{"formula": "As2 H2 O6 Ti1", "sg": "P-3, #147", "xc": "rVV10", "electron effective mass [m_e]": 1.46}
{"formula": "Cd1 Li1 P1", "sg": "P6_3mc, #186", "xc": "r²SCAN", "electron effective mass [m_e]": 0.09}
{"formula": "cubic perovskite CsMgCl3", "sg": "Pm-3m", "xc": "rSCAN", "electron effective mass [m_e]": 0.36}
{"formula": "Al1 Cu2 Ga1 S1 Se3", "sg": "P1, #1", "xc": "r²SCAN", "electron effective mass [m_e]": 0.15}
{"formula": "Zn2PbSeS3", "sg": "Cm", "xc": "r²SCAN", "electron effective mass [m_e]": 0.17}
{"formula": "K1 N4 Na1 Ti1 W1", "sg": "I-4, #82", "xc": "GGA-PBEsol", "electron effective mass [m_e]": 1.06}
{"formula": "Se3 Sn1 Sr2", "sg": "P-3m1, #164", "xc": "vdW-DF3-opt1", "electron effective mass [m_e]": 0.24}
{"formula": "Na2 Ni2 Pd1 Se4", "sg": "C2/m, #12", "xc": "HSE", "electron effective mass [m_e]": 0.47}
{"formula": "Co1 Ni1 Si3 V1", "sg": "I2_12_12_1, #24", "xc": "r²SCAN", "remark": "doubtful: the gap is so narrow that the bands may be inverted", "electron effective mass [m_e]": 0.50}
{"formula": "As1 Cd1 P3 Si2 Zn1", "sg": "P1, #1", "xc": "HSE", "electron effective mass [m_e]": 0.39}
{"formula": "Ba1 Sn2 Sr1 Te4", "sg": "P2/m, #10", "xc": "rev-vdW-DF2", "electron effective mass [m_e]": 0.20}
{"formula": "Zn7Se6Te", "sg": "R3m", "xc": "GGA-PBEsol", "electron effective mass [m_e]": 0.08}
{"formula": "Al1 I6 In2 Rb1", "sg": "R3, #146", "xc": "r²SCAN", "remark": "doubtful", "electron effective mass [m_e]": 2.00}
{"formula": "MnCd3Te4", "sg": "P-43m", "xc": "r²SCAN", "remark": "not the ground state", "electron effective mass [m_e]": 0.09}
{"formula": "Se3 Si1 Sn1", "sg": "P2_1/c, #14", "xc": "r2SCAN+rVV10", "electron effective mass [m_e]": 0.55}
{"formula": "Ag1 Al2 Cu1 O4", "sg": "P-6m2, #187", "xc": "LDA (VWN)", "electron effective mass [m_e]": 0.74}
{"formula": "Cs1 Na1 O4 Os1", "sg": "I-4, #82", "xc": "r²SCAN", "electron effective mass [m_e]": 4.32}
{"formula": "ordered GeSe0.75S0.25", "sg": "Cm, #8", "xc": "GGA-PBEsol", "electron effective mass [m_e]": 0.24}
{"formula": "Au3NbSe3Te", "sg": "R3m", "xc": "MGGAC", "remark": "doubtful", "electron effective mass [m_e]": 1.37}
{"formula": "GdScCu2O2Te2", "sg": "P4mm", "xc": "HSE", "electron effective mass [m_e]": 0.82}
{"formula": "Ga1 Ge4 In3 O14", "sg": "R-3m, #166", "xc": "GGA-PBEsol", "electron effective mass [m_e]": 0.19}
{"formula": "Ca2 O5 Zn3", "sg": "R3m, #160", "xc": "LDA", "electron effective mass [m_e]": 0.24}
{"formula": "H6 Ir1 Pb1 Rb1", "sg": "P3m1, #156", "xc": "r²SCAN", "electron effective mass [m_e]": 0.79}
{"formula": "AgAlSeTe", "sg": "Cc", "xc": "LDA", "electron effective mass [m_e]": 0.11}
{"formula": "Ca1 Ga1 In1 S4", "sg": "P4/nbm, #125", "xc": "GGA-PBEsol", "electron effective mass [m_e]": 0.39}
{"formula": "Na2Al2STeSe2", "sg": "C2", "xc": "vdW-DF-cx", "electron effective mass [m_e]": 0.23}
{"formula": "Cs1 H6 In1 Ru1", "sg": "P312, #149", "xc": "mTASK", "electron effective mass [m_e]": 0.87}
{"formula": "YNbO4", "sg": "C2/m", "xc": "LDA", "electron effective mass [m_e]": 1.18}
{"formula": "Bi1 Br3 Sr3", "sg": "Pm-3m, #221", "xc": "TASK", "electron effective mass [m_e]": 0.44}
{"formula": "Li3TaSe4", "sg": "P-43m", "xc": "M11-L", "remark": "doubtful", "electron effective mass [m_e]": 1.37}
{"formula": "Ag4 Ga1 In3 O8", "sg": "P-3m1, #164", "xc": "r²SCAN", "electron effective mass [m_e]": 0.32}
{"formula": "O6 Pd2 Zr1", "sg": "P-31m, #162", "xc": "LDA", "remark": "doubtful", "electron effective mass [m_e]": 0.82}